Simulation summary

Formula  System  Method  Shortest d(Nb–F) [Å]  r(Nb-As) [Å]
gaseous NbF5(AsH3)⁺  doublet, in loosely held pieces, cation of: (arsine)pentafluoroniobium  ωB97X-D3(BJ)  1.817  4.329